{"formula": "ordered Hg0.4Zn0.6S", "sg": "R3m", "case": "(11-20) surface plane, t_film = 7.8 Å", "xc": "DFT (PBEsol)", "IP [eV]": 5.89}
{"formula": "Pb2SnTiO6", "sg": "I4/m", "case": "(100) surface, 8.5 Å film", "xc": "DFT (PBEsol)", "IP [eV]": 5.85}
{"formula": "CdZnSe2", "sg": "Pmc21", "case": "(010) surface, 21.6 Å film", "xc": "r2SCAN meta-GGA", "IP [eV]": 5.84}
{"formula": "Zn5SeTe4", "sg": "Imm2", "case": "(100) surface, 4.2 Å film", "xc": "DFT (PBEsol)", "IP [eV]": 5.45}